r²SCAN shifted to the HSE06 gap gives TlBa2BiO6 (space group C2/m, #12) a refractive index at long wavelengths of 2.56, an electronic permittivity of 6.53, a refractive index at 589 nm of 2.37, a birefringence at long wavelengths of 0.061, a birefringence at 589 nm of 0.080 and an onset of direct absorption at 1 per μm of 1.16 eV. r²SCAN+rVV10 predicts that CsMo3Te3 (space group P6_3/m, #176) has an elastic constant (C11) of 37.1 GPa, an elastic constant (C12) of 17.0 GPa, an elastic constant (C13) of 13.7 GPa, an elastic constant (C33) of 171 GPa and an elastic constant (C44) of 16.8 GPa. r²SCAN+U gives Li6NiF8 (space group Fm-3m, #225) an electron density of states mass of 9.8 m_e, an effective density of conduction states at 300 K of 7.7e+20 per cm³, a distance to the next conduction band of its spin of 0.01 eV, a hole mass of 5.3 m_e, a hole density of states mass of 6.6 m_e and an effective density of valence states at 300 K of 4.3e+20 per cm³. DFT (r2SCAN) predicts that Zr2B (space group R3m, #160) has a bulk modulus of 123 GPa. r²SCAN+rVV10 gives (H3O)I·2H2O (space group Cc) an energy of formation of -0.92 eV/atom. DFT (r2SCAN) gives Hf2Fe3Ge (space group R-3m) a states at the Fermi level of 0.39 per eV per atom. DFT (r2SCAN) gives TaNbRhCu (space group Pmmm) a reflectance (450 nm) of 50 %, a reflectance (550 nm) of 66 %, a reflectance (633 nm) of 70 % and a reflectance (650 nm) of 70 %. DFT (r2SCAN) predicts that Ca2NiIr3Ge4 (space group P-4m2) has a states at the Fermi level of 0.56 per eV per atom.